Computed values

PET-OMAD-S (machine-learned potential) gives a (100)-oriented surface of orthorhombic intermetallic Ti5Pd (#65) (6.6-Å-thick slab) a surface energy per unit area of 1.8 J m-2.
HSE06 hybrid DFT predicts that a (11-20)-oriented surface of trigonal intermetallic Co2AuCu3Sn6 (#149) (7.0-Å-thick slab) (remark: doubtful: it includes the strain energy of another functional's geometry) has a surface energy per unit area of 1.0 J m-2.
r²SCAN+SOC gives the (11-20) surface of Hf3RhS6 (R-3) (9.1 Å film) (remark: doubtful: it includes the strain energy of another functional's geometry) a surface energy per unit area of 0.7 J m-2.
HSE06 hybrid DFT predicts that a (001)-oriented surface of tetragonal tantalum titanium oxide (Ta2TiO6) (#136) (13.3-Å-thick slab) (remark: doubtful: it includes the strain energy of another functional's geometry) has a surface energy per unit area of 1.4 J m-2.
r2SCAN meta-GGA predicts that a (110)-oriented surface of tetragonal intermetallic W2IrPt (#123) (5.8-Å-thick slab) has a surface energy per unit area of 3.4 J m-2.
HSE03 gives the (11-20) surface of InAl3As2Sb2 (P3m1) (6.4 Å film) (remark: doubtful: it includes the strain energy of another functional's geometry) a surface energy per unit area of 0.5 J m-2.
r2SCAN meta-GGA predicts that a (100)-oriented surface of orthorhombic yttrium nickel germanide (YNiGe2) (#63) (6.1-Å-thick slab) has a surface energy per unit area of 1.4 J m-2.
r²SCAN+rVV10 predicts that the (110) surface of Ni3Ga2Al (P4/mmm) (8.1 Å film) has a surface energy per unit area of 1.6 J m-2.
r²SCAN+SOC gives a (001)-oriented surface of tetragonal barium iridium silicide (BaIr4Si4) (#87) (4.1-Å-thick slab) (remark: doubtful: it includes the strain energy of another functional's geometry) a surface energy per unit area of 1.6 J m-2.
PET-MAD-S 1.6 (machine-learned potential) gives the (100) surface of InGaBSb3 (Imm2) (8.3 Å film) a surface energy per unit area of 0.5 J m-2.
r2SCAN meta-GGA predicts that a (11-20)-oriented surface of rhombohedral vanadium sulfide (V2S3) (#167) (5.6-Å-thick slab) (remark: doubtful: the cells may be in different spin or electronic states, so their differences needn't come from the stated change) has a surface energy per unit area of 0.9 J m-2.
PET-OMat-S (machine-learned potential) gives a (110)-oriented surface of tetragonal intermetallic Nb5W3 (#123) (11.4-Å-thick slab) a surface energy per unit area of 2.5 J m-2.
AM05 predicts that a (110)-oriented surface of tetragonal intermetallic Y8Al (#139) (14.8-Å-thick slab) (remark: doubtful: it includes the strain energy of another functional's geometry) has a surface energy per unit area of 1.2 J m-2.
r2SCAN meta-GGA predicts that the (11-20) surface of YAlCO (R-3m) (6.9 Å film) has a surface energy per unit area of 1.8 J m-2.
r2SCAN meta-GGA gives the (010) surface of Rh6CuAl5 (Cmmm) (6.3 Å film) a surface energy per unit area of 2.3 J m-2.
PET-OMat-S (machine-learned potential) predicts that a (11-20)-oriented surface of rhombohedral zirconium nitride (Zr3N4) (#166) (3.4-Å-thick slab) has a surface energy per unit area of 1.6 J m-2.